DFT results

HSE06 hybrid DFT run on trigonal KAlTiO4 in No. 159 finished: volume = 17 Å³ per atom
HSE06 hybrid DFT run on triclinic Tb3AuO6 in No. 2 (remark: 4f levels left out) finished: theoretical band gap = 3.6 eV
r2SCAN meta-GGA run on rhombohedral InVI3 in No. 161 finished: volume = 36 Å³ per atom
r2SCAN+rVV10 run on tetragonal Ti2RuCuP2 in No. 115 finished: magnetic moment = 0.0 μB per atom